Computed values

Compound, System, Method, Remark, ΔBE(Xe 3d5/2) vs. gas-phase XeF2 (reference Xe bonded to 2 F) [eV]
"bare, unpassivated (110) GaAs", "Xe atom (no bond to the surface) of reacted XeF2 (split into Xe (with no bond to the surface), F (on Ga) and F (on As)), coverage 0.74 per nm²", HSE06 ΔSCF on r²SCAN+rVV10 geometries, not checked against measurements; other products may be lower, -4.69